{"formula": "cryolite-type GaNa3F6", "case": "conduction electrons", "xc": "HSE06 + spin-orbit coupling", "Seebeck coefficient at 300 K (doping 1e+18 per cm³) [μV/K]": -420, "Seebeck coefficient at 300 K (doping 1e+19 per cm³) [μV/K]": -228, "Seebeck coefficient at 300 K (doping 1e+20 per cm³) [μV/K]": -76}
{"formula": "Lu4Hf3O12 (lutetium hafnium oxide)", "sg": "P-1", "case": "conduction electrons", "xc": "r2SCAN + spin-orbit coupling", "Seebeck coefficient at 300 K (doping 1e+18 per cm³) [μV/K]": -610, "Seebeck coefficient at 300 K (doping 1e+19 per cm³) [μV/K]": -412, "Seebeck coefficient at 300 K (doping 1e+20 per cm³) [μV/K]": -221, "Seebeck coefficient at 300 K (doping 1e+21 per cm³) [μV/K]": -70}
{"formula": "AuBS2", "sg": "C2/c", "case": "holes", "xc": "HSE06 + spin-orbit coupling", "Seebeck coefficient at 300 K (doping 1e+18 per cm³) [μV/K]": 511, "Seebeck coefficient at 300 K (doping 1e+19 per cm³) [μV/K]": 315, "Seebeck coefficient at 300 K (doping 1e+20 per cm³) [μV/K]": 139, "Seebeck coefficient at 300 K (doping 1e+21 per cm³) [μV/K]": 34}
{"formula": "CaPtSi (calcium platinum silicide)", "sg": "P213", "case": "conduction electrons", "xc": "r2SCAN + spin-orbit coupling", "remark": "The undoped crystal's own electrons and holes change the coefficient by 10 μV/K or more up to 10²¹ per cm³ at 300 K, up to 10²¹ at 600 K and up to 10²¹ at 900 K, and the second set's often at heavier doping and lower temperature too. Those values, of which some even have their sign reversed, hang on the overlap, and on giving electrons and holes the same relaxation time. HSE06 gives these bands no gap", "Seebeck coefficient at 300 K (doping 1e+18 per cm³) [μV/K]": 8, "Seebeck coefficient at 300 K (doping 1e+19 per cm³) [μV/K]": 8, "Seebeck coefficient at 300 K (doping 1e+20 per cm³) [μV/K]": 8, "Seebeck coefficient at 300 K (doping 1e+21 per cm³) [μV/K]": 8}
{"formula": "Ga2Al4O9 (gallium aluminum oxide)", "sg": "P-3c1", "case": "conduction electrons", "xc": "r2SCAN + spin-orbit coupling", "Seebeck coefficient at 300 K (doping 1e+18 per cm³) [μV/K]": -368, "Seebeck coefficient at 300 K (doping 1e+19 per cm³) [μV/K]": -180, "Seebeck coefficient at 300 K (doping 1e+20 per cm³) [μV/K]": -56}
{"formula": "Na2PtC2 (sodium platinum carbide)", "sg": "P-3m1", "case": "holes in the valence band", "xc": "r2SCAN + spin-orbit coupling", "remark": "The undoped crystal's own electrons and holes change the coefficient by 10 μV/K or more up to 10¹⁹ per cm³ at 300 K, up to 10²⁰ at 600 K and up to 10²⁰ at 900 K, and the second set's often at heavier doping and lower temperature too. Those values, of which some even have their sign reversed, hang on the gap, and on giving electrons and holes the same relaxation time. r2SCAN usually makes a gap too narrow. HSE06 gives these bands a gap of 0.62 eV", "Seebeck coefficient at 300 K (doping 1e+18 per cm³) [μV/K]": 0, "Seebeck coefficient at 300 K (doping 1e+19 per cm³) [μV/K]": 370, "Seebeck coefficient at 300 K (doping 1e+20 per cm³) [μV/K]": 224, "Seebeck coefficient at 300 K (doping 1e+21 per cm³) [μV/K]": 94}
{"formula": "GaSr2BaO4F", "sg": "I4/mcm", "case": "holes in the valence band", "xc": "HSE06 + spin-orbit coupling", "Seebeck coefficient at 300 K (doping 1e+18 per cm³) [μV/K]": 708, "Seebeck coefficient at 300 K (doping 1e+19 per cm³) [μV/K]": 510, "Seebeck coefficient at 300 K (doping 1e+20 per cm³) [μV/K]": 313, "Seebeck coefficient at 300 K (doping 1e+21 per cm³) [μV/K]": 130}
{"formula": "matlockite-type BiOI", "case": "conduction electrons", "xc": "r2SCAN + spin-orbit coupling", "Seebeck coefficient at 300 K (doping 1e+18 per cm³) [μV/K]": -450, "Seebeck coefficient at 300 K (doping 1e+19 per cm³) [μV/K]": -253, "Seebeck coefficient at 300 K (doping 1e+20 per cm³) [μV/K]": -71, "Seebeck coefficient at 300 K (doping 1e+21 per cm³) [μV/K]": -23}
{"formula": "rhombohedral YOF", "sg": "R-3m", "case": "conduction electrons", "xc": "HSE06 + spin-orbit coupling", "Seebeck coefficient at 300 K (doping 1e+18 per cm³) [μV/K]": -661, "Seebeck coefficient at 300 K (doping 1e+19 per cm³) [μV/K]": -462, "Seebeck coefficient at 300 K (doping 1e+20 per cm³) [μV/K]": -264, "Seebeck coefficient at 300 K (doping 1e+21 per cm³) [μV/K]": -78}
{"formula": "BiO(NO3)", "sg": "Aem2", "case": "electrons", "xc": "HSE06 + spin-orbit coupling", "Seebeck coefficient at 300 K (doping 1e+18 per cm³) [μV/K]": -636, "Seebeck coefficient at 300 K (doping 1e+19 per cm³) [μV/K]": -437, "Seebeck coefficient at 300 K (doping 1e+20 per cm³) [μV/K]": -240, "Seebeck coefficient at 300 K (doping 1e+21 per cm³) [μV/K]": -50}
{"formula": "Sc3OsC4 (scandium osmium carbide)", "sg": "C2/m", "case": "holes in the valence band", "xc": "r2SCAN + spin-orbit coupling", "remark": "The undoped crystal's own electrons and holes change the coefficient by 10 μV/K or more up to 10²¹ per cm³ at 300 K, up to 10²¹ at 600 K and up to 10²¹ at 900 K, and the second set's often at heavier doping and lower temperature too. Those values hang on the overlap, and on giving electrons and holes the same relaxation time. r2SCAN can close a real gap. HSE06 gives these bands no gap", "Seebeck coefficient at 300 K (doping 1e+18 per cm³) [μV/K]": 15, "Seebeck coefficient at 300 K (doping 1e+19 per cm³) [μV/K]": 15, "Seebeck coefficient at 300 K (doping 1e+20 per cm³) [μV/K]": 15, "Seebeck coefficient at 300 K (doping 1e+21 per cm³) [μV/K]": 13}
{"formula": "Ga2Te3 (gallium telluride)", "sg": "Cc", "case": "conduction electrons", "xc": "HSE06 + spin-orbit coupling", "Seebeck coefficient at 300 K (doping 1e+18 per cm³) [μV/K]": -456, "Seebeck coefficient at 300 K (doping 1e+19 per cm³) [μV/K]": -265, "Seebeck coefficient at 300 K (doping 1e+20 per cm³) [μV/K]": -112, "Seebeck coefficient at 300 K (doping 1e+21 per cm³) [μV/K]": -48}
{"formula": "C14H6AgN7O3", "sg": "Cm", "case": "holes", "xc": "r2SCAN + spin-orbit coupling", "Seebeck coefficient at 300 K (doping 1e+18 per cm³) [μV/K]": 689, "Seebeck coefficient at 300 K (doping 1e+19 per cm³) [μV/K]": 490, "Seebeck coefficient at 300 K (doping 1e+20 per cm³) [μV/K]": 290, "Seebeck coefficient at 300 K (doping 1e+21 per cm³) [μV/K]": 74}
{"formula": "RuSe2", "sg": "Pa-3", "case": "holes", "xc": "r2SCAN + spin-orbit coupling", "remark": "The undoped crystal's own electrons and holes change the coefficient by 10 μV/K or more up to 10¹⁹ per cm³ at 600 K and up to 10²⁰ at 900 K, and the second set's often at heavier doping and lower temperature too. Those values, of which some even have their sign reversed, hang on the gap, and on giving electrons and holes the same relaxation time. r2SCAN usually makes a gap too narrow. HSE06 gives these bands a gap of 1.24 eV", "Seebeck coefficient at 300 K (doping 1e+18 per cm³) [μV/K]": 750, "Seebeck coefficient at 300 K (doping 1e+19 per cm³) [μV/K]": 553, "Seebeck coefficient at 300 K (doping 1e+20 per cm³) [μV/K]": 359, "Seebeck coefficient at 300 K (doping 1e+21 per cm³) [μV/K]": 193}
{"formula": "CsH2PO4", "sg": "P21", "case": "holes", "xc": "r2SCAN + spin-orbit coupling", "remark": "The holes are so heavy that they may hop rather than move in bands, which the calculation assumes", "Seebeck coefficient at 300 K (doping 1e+18 per cm³) [μV/K]": 753, "Seebeck coefficient at 300 K (doping 1e+19 per cm³) [μV/K]": 555, "Seebeck coefficient at 300 K (doping 1e+20 per cm³) [μV/K]": 357, "Seebeck coefficient at 300 K (doping 1e+21 per cm³) [μV/K]": 162}
{"formula": "stillwellite-type CaBPO5", "case": "conduction electrons", "xc": "HSE06 + spin-orbit coupling", "Seebeck coefficient at 300 K (doping 1e+18 per cm³) [μV/K]": -408, "Seebeck coefficient at 300 K (doping 1e+19 per cm³) [μV/K]": -217, "Seebeck coefficient at 300 K (doping 1e+20 per cm³) [μV/K]": -69}